With PET-OMat-S (machine-learned potential), we obtain for CoNiCu2 (space group P3m1) (-3% biaxial strain in the (0001) plane, other dimensions held) an E_strained − E_unstrained of 29.25 meV atom⁻¹ and an average in-plane stress (σxx + σyy)/2 (tensile > 0) of -15.00 GPa.